Simulation summary

O interstitial located at the Sigma 5 (210)[001] symmetric tilt boundary in fluorite NiSi2, one solute atom per 1.30 nm²; PBEsol (remark: not checked against measurements; the cut leaves faces that lie above the crystal's plain ones); Rice-Wang change in work of separation per solute atom, solute at its most stable site on either fracture surface (negative if embrittling) -1.22 eV
S substituting for Si at the coincidence interface of tetragonal WSi2(110) with Ta-terminated WC-type TaN(0001), one solute atom per 0.71 nm², matched at 4:9 surface cells, rotated by 0.2°, TaN strained by 3.1% and 2.3%; r2SCAN (remark: this method missed its lab check; an idealized interface, with no sites tried inside the TaN; the host has moments that may be an artifact; the conductor would break within itself first); change in Griffith work of interfacial separation per solute atom (Rice-Wang, negative if embrittling), solute on the TaN fracture surface -3.77 eV; shift in the work of separation per unit interface area due to segregation, for cleavage leaving the solute on TaN -0.85 J m-2
gaseous W(O)H2, name: dihydridooxotungsten; PBE0-D3(BJ)//ωB97X-D3(BJ) (remark: the singlet is spin-contaminated, so the true gap is probably about twice this); relative electronic energy of the singlet (triplet = 0) 0.36 eV
the reaction Ru(C6H6)* → Ru(cyclo[CCHCHCHCHCH])* + H* on Al-terminated RuAl(100); r2SCAN+rVV10//rev-vdW-DF2 (remark: the same calculation in rev-vdW-DF2 missed its lab check); forward barrier Ea,fwd, referenced to the adsorbed reactant 2.41 eV
InGaZnO4 in the amorphous state, one He atom, at one cell's lowest site, centred 2.49 Å from the nearest atom of the undisturbed glass, closest contact He to O 2.55 Å; r2SCAN on r2SCAN+rVV10 geometries (remark: not checked against measurements; a learned potential made the glass); incorporation energy relative to the isolated gas species (negative if bound) 0.13 eV
gaseous MnOCl⁻, sextet, anion of: chlorooxomanganese; ωB97X-D3(BJ); zero-point vibrational energy 0.084 eV
TiN(001)/a-SiO2/TiN(001) MIM structure with 1.7 added oxygen atoms per nm², O atom (bonded to 2 Si at 1.62 to 1.64 Å with an angle of 142°; 3.5 Å into the amorphous SiO2 from the electrode's outer plane) in a stack; r2SCAN (remark: one small model of the interface); ground-state QTAIM charge of O -1.68 e; screening charge (electrons gained) on the core-hole atom in bands within roughly 1 eV of EF 0.00
Pca21-phase ZrO2 doped with 6.25% Gd and 6.25% Ga (cation-site basis) and containing 3.12% compensating O vacancies (O-site basis), stress-free, one quasi-random Zr28Gd2Ga2O62 cell; HSE06 (remark: not checked against measurements; uncertain, as one strain is very soft); Hill average of the bulk modulus, KH 154 GPa; isotropic aggregate shear modulus, (GV + GR)/2 57 GPa
wurtzite Zn0.67Mg0.33O with Ca on 4.17% of the cation sites, stress-free, one quasi-random Zn30Mg16Ca2O48 cell; r2SCAN+rVV10 (remark: not checked against measurements); longitudinal wave velocity along the c axis at constant electric displacement 6.72 km s⁻¹
gas-phase reaction Mo(MeCp)(CO)2(NO) → Mo(MeCp)(CO)(NO) + CO; CCSD(T)//PBE0-D3(BJ); BDE at 298 K 202.9 kJ/mol
(0001) face of beta-Si3N4 carrying 6.0 NH2 sites and 6.0 NH sites per nm², band of the symmetric N-H stretch of NH2 bonded to Si (one mode per cell) at the reacting site before the step N-HfCl3* + NH3 → N-HfCl2(NH2)* + HCl (earlier: HfCl4 binds at N-H and loses Cl as HCl), 1.5 nm² cell; PBEsol (remark: such values missed their lab check in r2SCAN+rVV10); harmonic normal-mode frequency 3453 cm-1
diamond cubic Si, As_i, charge 0, spin 1/2, about Cs symmetry, nucleus: As with 3 Si at 2.27 to 2.71 Å, part of the defect and with the most spin; r2SCAN on HSE06 geometries (remark: the isotropic part lacks core polarization; in a test radical the isotropic part was over 25% off the all-electron value); isotropic part of the ⁷⁵As hyperfine interaction 3.73 MHz; axial component T of the As-75 hyperfine tensor (A∥ = a_iso + 2T) 144 MHz
SiH2I2 adsorbed on the Si-terminated TiSi(210) surface (b < c < a); rev-vdW-DF2 (remark: this method missed its lab check; some starts fell apart, so it may be short-lived); adsorption energy E_ads (negative = bound) -2.08 eV; formation energy E_f with respect to gaseous HI, SiH4 and H2 -3.42 eV
As dangling bond (backed by one Al, one Ga and one In) near the interface of Al2O3 on As-terminated In0.5Ga0.5As(001), 1.1 Å into the In0.5Ga0.5As from interface 1, the upper As-terminated (001) face of In0.5Ga0.5As against Al2O3, total charge 0, reaction: among the atoms of As• + HF, a step that breaks F-H and forms As-H; HSE06 (remark: one path at one site in one model; not checked against measurements); EIS relative to neutral DB + HF(g) 0.24 eV; energy of the final state with respect to the neutral dangling bond plus free HF -0.44 eV; total-energy change from separated reactants to separated products 1.08 eV
a single Cu adatom on Cu(111) with Ti in a quarter of its top layer; r2SCAN+rVV10 (remark: not checked against measurements; the added element's arrangement is assumed); ΔE_hop, easy direction 0.503 eV; Ea for exchange with a surface atom 0.723 eV
O vacancy near the amorphous HfO2/amorphous In3GaZn2O8 interface, 1.2 Å into the amorphous In3GaZn2O8 from interface 1, total charge +2, reaction: H in the O vacancy + H on a nearby anion → the vacancy + H2; r2SCAN (remark: one path at one site in one model; the H2 is bound to the site; not checked against measurements); energy barrier from the initial state to the transition state 2.41 eV; back-reaction barrier, Eb,rev 0.04 eV; total-energy change from initial to final state 2.37 eV